{"formula": "Mg2YPt9", "sg": "P4/mmm", "case": "Sn substituting for Mg, 1 in 4", "xc": "TM", "remark": "doubtful: it includes the strain energy of another functional's geometry", "substitution energy [eV]": 0.03}
{"formula": "scheelite-type ScVO4", "sg": "No. 88", "case": "vanadium-site Ni (Ni_V), 1 in every 4 substituted", "xc": "SCAN+rVV10", "remark": "doubtful: it includes the strain energy of another functional's geometry", "substitution energy [eV]": 9.10}
{"formula": "Ga2Te5", "sg": "No. 87", "case": "Te-site W (WTe) (4-fold site), 1 in every 20 substituted", "xc": "MACE-MPA-0 (machine-learned potential)", "substitution energy [eV]": 3.12}
{"formula": "Ga5AlP4Sb2", "sg": "No. 25", "case": "Sb-site Se (SeSb), 1 in every 8 substituted", "xc": "MACE-MPA-0 (machine-learned potential)", "substitution energy [eV]": -0.77}
{"formula": "Rb2SeF4Br2", "sg": "No. 139", "case": "Rb-site Cs (CsRb), 1 in every 8 substituted", "xc": "r2SCAN", "substitution energy [eV]": 0.00}
{"formula": "Mo4S4Se3Te", "sg": "No. 1", "case": "S-site As (AsS) (site 1 of 4), 1 in every 8 substituted", "xc": "rVV10", "remark": "doubtful: it relaxed to a cell whose proportions differ from the given one's by over 8%", "substitution energy [eV]": 1.59}
{"formula": "PtPdSi", "sg": "No. 6", "case": "Si-site As (AsSi) (site 3 of 3), 1 in every 12 substituted", "xc": "r2SCAN+D3(BJ)", "remark": "doubtful: it includes the strain energy of another functional's geometry", "substitution energy [eV]": 1.48}
{"formula": "Ti5VN3", "sg": "No. 65", "case": "N-site C (C_N) (site 4 of 4), 1 in every 12 substituted", "xc": "r2SCAN", "substitution energy [eV]": 1.95}
{"formula": "chalcopyrite-type ZnSnSb2", "case": "Zn-site Na (NaZn), 1 in every 8 substituted", "xc": "SevenNet-l3i5 (machine-learned potential)", "substitution energy [eV]": 0.14}
{"formula": "H6AlO4I", "sg": "No. 15", "case": "Al-site Si (SiAl), 1 in every 4 substituted", "xc": "LDA", "remark": "doubtful: it includes the strain energy of another functional's geometry", "substitution energy [eV]": 3.92}
{"formula": "Te2O3F2", "sg": "P-1", "case": "P substituting for O (site 3 of 3), 1 in 12", "xc": "rVV10", "substitution energy [eV]": 4.44}
{"formula": "Al3PSb2", "sg": "No. 156", "case": "P-site Ge (GeP) (site 2 of 2), 1 in every 8 substituted", "xc": "BEEF-vdW", "substitution energy [eV]": 1.31}